Simulation summary

formula; case; functional; remark; reaction Gibbs energy at 25 °C and 1 bar partial pressure of each gas [eV]; reaction Gibbs energy at 400 °C and 1 bar partial pressure of each gas [eV]; reaction Gibbs energy at 900 °C and 1 bar partial pressure of each gas [eV]
amorphous SiBCN with 8% H (modelled as Si28B24N54C8H10); reaction B-N + CH3OH → B-OCH3 + H-N of one molecule with one B-N bond, at one 1.43 Å bond picked as typical, with the attacked B bonded to 2 N and 1 C, and the leaving N to 2 B and 1 Si at angles of 107° and 120° to the bond; r2SCAN+rVV10; "this method missed its lab check on reaction energies; the glass is a bond-switching model; other bonds change too; this glass's gap and easiest reactions may be those of defects; the attacked bond doesn't fully break"; 0.40; 1.19; 2.20